formula	symmetry	case	method	remark	result
tantalum disilicide	P3112	Rh substituting for Si, substituted fraction x = 1/18	PBEsol	-	substitution energy 1.06 eV
B2 cobalt monoaluminide	Pm-3m	Hf substituting for Al, 6.25% Hf doping	PBEsol	-	density of states within about 0.4 eV of the Fermi level 0.548 states/eV per atom
(001) Nb2WMo8 surface	C2/m	13.6 Å thick film	rev-vdW-DF2	-	density of states within about 0.2 eV of the Fermi level 0.805 states/eV per atom
MoSTe	Pmmn	2D sheet, 2-layer	rVV10	-	cleavage energy 0.45 J/m²
HfNb2VO8	Cmmm	Cl substituting for O (next to 1 Hf and 2 Nb), substituted fraction x = 1/16	r2SCAN	-	density of states within about 0.4 eV of the Fermi level 0.173 states/eV per atom; spin polarisation near the Fermi level 94.33 %; net spin moment of the cell 5 μB; largest spin moment on one atom 1.922 μB
(010) Mg2La3Pt2AuIn surface	Amm2	6.6 Å thick film	r2SCAN+SOC	doubtful: it includes the strain energy of another functional's geometry	surface energy 1.16 J/m²
MgLa2Au3Ga4	P-4m2	neutral La vacancy, 30-atom supercell	HISS	-	density of states within about 0.4 eV of the Fermi level 0.404 states/eV per atom
(101) V3Mo2Ru surface	P4/mmm	11.4 Å thick film	MGGAC	-	work function 3.88 eV
(110) Sc3Pd2 surface	P4/mmm	6.9 Å thick film	r2SCAN	-	mean distance to the nearest neighbour 2.776 Å; distance between the film's outermost nuclei 4.723 Å; shortest distance between two atoms 2.673 Å
PdNb2Te6	C2/m	sheet, 1 layer	r2SCAN+D3(BJ)	-	work function 4.82 eV
InB4P5	Imm2	Cd substituting for In, 1 in 5	r2SCAN	-	substitution energy -0.20 eV
MnPt2Se6	-	2D sheet	r2SCAN	-	largest spin moment on one atom 3.370 μB